{"compound": "ScGaN2", "space_group": "R-3m", "method": "r2SCAN+rVV10", "hole conductivity effective mass (directional harmonic mean) [m₀]": 0.662, "modulus of rigidity (Hill average) [GPa]": 116.8, "modulus of elasticity (Hill average) [GPa]": 299.5, "elastic modulus C11 [GPa]": 449.2, "elastic modulus C12 [GPa]": 142.2}
{"compound": "SnTaS2Se2", "space_group": "#156", "system": "-2.4% equibiaxial strain in (0001), other strain components zero", "method": "PBE+D3(BJ)", "remark": "doubtful", "energy relative to the unstrained structure [meV/atom]": 14.07}
{"compound": "rock-salt AgCl", "space_group": "Fm-3m", "system": "+4.5% shear strain between [001] and [110]", "method": "GFN1-xTB (tight binding)", "remark": "doubtful", "hole conductivity effective mass (directional harmonic mean) [m₀]": 0.914}
{"compound": "FeScLa2O6", "space_group": "#123", "method": "SCAN", "density of electronic states g(E) within roughly 0.2 eV on either side of the Fermi level [states/eV per atom]": 0.119, "spin polarisation of the electronic states near the Fermi level [%]": 35.19}